Computed values

Formula; Case; Functional; Remark; r(Cl_ads–Ge_surf) [Å]; z − z(top heavy atom of the adsorbate-free surface) [Å]
dimer-reconstructed Si0.5Ge0.5(100) bearing OH on Si and H on Ge in all dimers, in an alternating left-right pattern along the row; Cl atom (bonded to Ge of the surface) of reacted Cl2 (split into Cl (on Ge) and Cl (on Si)), surface concentration Γ = 0.82 nm⁻²; r2SCAN+rVV10; "one random arrangement of the alloy; other products may be lower"; 2.22; 0.6